{"formula": "Mg-doped rock-salt CaO (4 Mg replacing Ca in 16 formula units)", "case": "one quasi-random cell, stress-free, space group Cm, pseudocubic axes a ≤ b ≤ c", "xc": "LDA", "remark": "not checked against measurements; includes local shifts around the defects", "mean polar off-centring of calcium along the a axis [Å]": 0.001, "polar displacement parallel to b averaged over calcium sites [Å]": 0.001, "site-averaged Ca polar displacement δc [Å]": 0.008, "ionic polarization calculated from formal charges [μC/cm2]": 1.8}